Simulation summary

- LiAgF4 [C2/c]: G₀W₀@r2SCAN (with r2SCAN's spin-orbit coupling added) calculated least direct gap by G0W0 with spin-orbit coupling 5.04 eV, calculated excess of the least direct gap over the band gap by G0W0 with spin-orbit coupling 0.11 eV
- LaBi2O4I [P4mm]: G₀W₀@r2SCAN (with r2SCAN's spin-orbit coupling added) calculated least direct gap by G0W0 with spin-orbit coupling 2.99 eV, calculated excess of the least direct gap over the band gap by G0W0 with spin-orbit coupling 0.81 eV
- TlPbBiF6 [P3]: G₀W₀@r2SCAN (with r2SCAN's spin-orbit coupling added) calculated least direct gap by G0W0 with spin-orbit coupling 5.91 eV, calculated excess of the least direct gap over the band gap by G0W0 with spin-orbit coupling 0.00 eV
- BaCaIrH5 [P4/nmm]: G₀W₀@r2SCAN (with r2SCAN's spin-orbit coupling added) calculated least direct gap by G0W0 with spin-orbit coupling 1.26 eV, calculated excess of the least direct gap over the band gap by G0W0 with spin-orbit coupling 0.00 eV